Task: estimate the r2SCAN+rVV10 result for the reaction P=O + HF → P(F)-OH of one molecule with one P=O bond in phosphosilicate glass with one P to eight Si (modelled as Si32P4O74) (at one 1.46 Å bond picked for a low transition state, with the attacked P bonded to 4 O, and the double bond's O to 1 P, with the molecule beside it, before it reacts) (remark: the glass is a bond-switching model).
Answer: distance from the attacked P to the double bond's O 1.47 Å, distance from the attacked P to the molecule's F 3.35 Å, distance from the molecule's F to the transferred H 0.97 Å and distance from the double bond's O to the transferred H 1.57 Å